At the DFT-r2SCAN level, a Ta dopant on a Ti site in tetragonal intermetallic Ti₂RuAu [P4/mmm, tetragonal] (1 in 16) shows a substitution energy of 0.64 eV.
At the DFT-r2SCAN level, orthorhombic Mo₄C₃Si [Pmm2, orthorhombic] shows a lattice constant a of 2.976 Å, a lattice constant b of 5.947 Å and a lattice constant c of 5.213 Å.
According to HSEsol, tetragonal scandium rhodium copper boride Sc₂Rh₅CuB₂ [P4/mbm, tetragonal] has a density of states within about 0.4 eV of the Fermi level of 0.311 states/eV per atom.
At the EV93 level, a neutral Si vacancy defect (site 1 of 2) in tetragonal LuSi₂NbO₈ [I4̄, tetragonal] (60-atom cell) shows a net spin moment of the cell of 4.003 μB and a largest spin moment on one atom of 0.607 μB.
At the PET-OMat-S (machine-learned potential) level, monoclinic intermetallic Sc₂Rh₃Sn₂ [Cm, monoclinic] shows a volume of 18.6 Å³ per atom.
At the MS1 level, the (100) surface of HfO2 [Pmn21] (8.5 Å film) shows an ionization energy of 5.32 eV.
According to DFT-PBEsol, the (100) facet of tetragonal KNaNbOF₅ [P4/nmm, tetragonal] (8.9 Å film) has a surface energy of 0.24 J/m².
At the rev-vdW-DF2 level, monoclinic Hf₂ZrS₄Te₂ [C2/m, monoclinic] shows a density of states within about 0.2 eV of the Fermi level of 0.106 states/eV per atom.
According to PBE0-1/3, orthorhombic Ba₆Au₃SbAs₂ [Immm, orthorhombic] has a bulk modulus of 36 GPa.
At the OFR2 level, a neutral Nb vacancy defect (next to 6 N) in monoclinic Ta₂Nb₄CN₅ [C2/m, monoclinic] (36-atom cell) shows a density of states within about 0.4 eV of the Fermi level of 0.299 states/eV per atom.
At the vdW-DF2 level, P substituting for O in SrZnO2 [P3121] (1 in 18) (remark: doubtful: it includes the strain energy of another functional's geometry) shows a substitution energy of 5.01 eV.
According to DFT-HSE06, a Zr dopant on a Ta site in rhombohedral intermetallic TaWMo₄Al₂ [R3̄m, rhombohedral] (1 in 4) has a substitution energy of 0.81 eV.